Task: estimate the PBEsol result for a neutral S vacancy in Y2CS (R-3m) (28-atom cell, from the pure elements).
Answer: formation energy 4.40 eV

Q: What does r2SCAN give for neutral Ni on the Pt site in PtPdNi2Si2 (P4mm) (24-atom cell, from the pure elements)?
A: The formation energy is 0.81 eV.

Q: What does HSE06 give for neutral Ba on the As site in Ba2As (Fm-3m) (24-atom cell, As-rich) (remark: doubtful: it includes the strain energy of another functional's geometry)?
A: The formation energy is 7.36 eV.

Q: What does r2SCAN+SOC give for a neutral missing Sr atom in SrPd2Au4 (I4/mmm) (28-atom cell, from the pure elements)?
A: The formation energy is 3.91 eV.

Task: estimate the LDA result for neutral Ga on the Al site (site 3 of 3) in In3GaAl3N7 (Cm) (42-atom cell, from the pure elements) (remark: doubtful: it includes the strain energy of another functional's geometry).
Answer: formation energy 1.83 eV

Task: estimate the HSE06 result for a neutral missing Ni atom in Hf2RhNiCu2Al2 (P-4m2) (32-atom cell, from the pure elements) (remark: doubtful: it includes the strain energy of another functional's geometry).
Answer: formation energy 1.85 eV

Task: estimate the PBEsol result for neutral Sn on the Se site (next to 1 In and 5 Sn) in InSn3Se4 (P4/mmm) (32-atom cell, from the pure elements).
Answer: formation energy 1.51 eV

Task: estimate the r2SCAN+SOC result for neutral vanadium on the Pt site (next to 3 Pd, 8 Pt and 1 V) in VPt4Pd2 (C2/m) (28-atom cell, from the pure elements) (remark: doubtful: it includes the strain energy of another functional's geometry).
Answer: formation energy -1.11 eV